RbAlSi (space group P4/nmm)
functional: r2SCAN meta-GGA
theoretical density: 2.87 g cm⁻³
E_compound − E_competing phases: -30 meV per atom
cohesion energy: 3.12 eV atom⁻¹
N(EF): 0.16 per eV per atom

rhombohedral Ta2PbS4 (space group R-3m, rhombohedral)
functional: vdW-DF-cx
theoretical density: 8.20 g cm⁻³
E_compound − E_competing phases: 34 meV per atom
N(EF): 0.61 per eV per atom